We ran DFT-HSE06 on neutral antisite aluminum on the lithium sublattice (AlLi) in Rb2LiAlH6 in P-3m1, no. 164 (60-atom supercell) and found that its mean radial displacement of the defect's first coordination shell (positive outward) is -0.020 angstrom and its displacement d_max of the most displaced host atom is 0.200 angstrom.
We ran DFT-r2SCAN on a neutral zirconium vacancy (VZr) in Y2ZrInO in P4/mmm, no. 123 (30-atom supercell) and found that its mean radial displacement of the defect's first coordination shell (positive outward) is 0.104 angstrom and its displacement d_max of the most displaced host atom is 0.104 angstrom.
When a neutral cadmium vacancy (VCd) (site 2 of 7) in Cd7HgSe7Te in Cm, no. 8 (32-atom supercell) is calculated with DFT-r2SCAN, the mean radial displacement of the defect's first coordination shell (positive outward) is -0.117 angstrom and the displacement d_max of the most displaced host atom is 0.202 angstrom.
When a neutral As-on-Ga antisite (site 2 of 2) in In3Ga2Al2As7 in P1 (28-atom cell) is calculated with DFT-r2SCAN, the mean radial displacement of the defect's first coordination shell (positive outward) is 0.130 angstrom and the displacement d_max of the most displaced host atom is 0.167 angstrom.
When neutral antisite tungsten on the selenium sublattice (WSe) (site 1 of 4) in TaW3Se8 in Imm2, no. 44 (24-atom supercell) is calculated with r²SCAN+D3(BJ), the mean radial displacement of the defect's first coordination shell (positive outward) is -0.058 angstrom and the displacement d_max of the most displaced host atom is 0.076 angstrom.
When a neutral scandium vacancy (VSc) (8-fold site) in Sc4PdAg3 in P4/mmm, no. 123 (32-atom supercell) is calculated with DFT-r2SCAN, the mean radial displacement of the defect's first coordination shell (positive outward) is -0.085 angstrom and the displacement d_max of the most displaced host atom is 0.160 angstrom.
We ran DFT-r2SCAN on a neutral iridium vacancy (VIr) (next to 6 Al and 5 Cu) in Ir2Cu3Al3 in P3m1, no. 156 (32-atom supercell) and found that its mean radial displacement of the defect's first coordination shell (positive outward) is 0.041 angstrom and its displacement d_max of the most displaced host atom is 0.330 angstrom.
When a neutral gallium vacancy (VGa) (site 3 of 3) in InGa5As6 in P-4m2, no. 115 (24-atom supercell) is calculated with DFT-PBEsol, the mean radial displacement of the defect's first coordination shell (positive outward) is -0.204 angstrom and the displacement d_max of the most displaced host atom is 0.383 angstrom.
When a neutral tellurium vacancy (VTe) (5-fold site) in Pd2SnTe3Se3 in Cm, no. 8 (27-atom supercell) is calculated with DFT-PBEsol, the mean radial displacement of the defect's first coordination shell (positive outward) is 0.044 angstrom and the displacement d_max of the most displaced host atom is 0.223 angstrom.
When a neutral zirconium vacancy (VZr) in ZrMnRh2 in P4/mmm, no. 123 (32-atom supercell) is calculated with DFT-r2SCAN (remark: not the ground state), the mean radial displacement of the defect's first coordination shell (positive outward) is -0.022 angstrom and the displacement d_max of the most displaced host atom is 0.096 angstrom.
When neutral antisite tellurium on the boron sublattice (TeB) in Hf2BTe in R-3m, no. 166 (28-atom supercell) is calculated with DFT-r2SCAN, the mean radial displacement of the defect's first coordination shell (positive outward) is 0.345 angstrom and the displacement d_max of the most displaced host atom is 0.369 angstrom.
When neutral antisite gallium on the zinc sublattice (GaZn) (site 3 of 3) in La2Zn4GaAl3 in P-4m2, no. 115 (30-atom supercell) is calculated with DFT-r2SCAN, the mean radial displacement of the defect's first coordination shell (positive outward) is 0.034 angstrom and the displacement d_max of the most displaced host atom is 0.065 angstrom.
We ran DFT-r2SCAN on a neutral Ir-on-Ge antisite (5-fold site) in Ir5Ge7 in I4mm (36-atom cell) and found that its mean radial displacement of the defect's first coordination shell (positive outward) is 0.018 angstrom and its displacement d_max of the most displaced host atom is 0.085 angstrom.
We ran DFT-r2SCAN on neutral antisite aluminum on the yttrium sublattice (AlY) in Y3IrPd2Al3 in P31m, no. 157 (27-atom supercell) and found that its mean radial displacement of the defect's first coordination shell (positive outward) is -0.109 angstrom and its displacement d_max of the most displaced host atom is 0.311 angstrom.
When a neutral oxygen vacancy (VO) (10-fold site) in CaPuO4 in R-3m, no. 166 (24-atom supercell) is calculated with DFT-PBEsol, the mean radial displacement of the defect's first coordination shell (positive outward) is -0.105 angstrom and the displacement d_max of the most displaced host atom is 0.400 angstrom.
When a neutral hydrogen vacancy (VH) (12-fold site) in Ca4Mg3H14 in P-62m, no. 189 (63-atom supercell) is calculated with DFT-PBEsol, the mean radial displacement of the defect's first coordination shell (positive outward) is -0.003 angstrom and the displacement d_max of the most displaced host atom is 0.129 angstrom.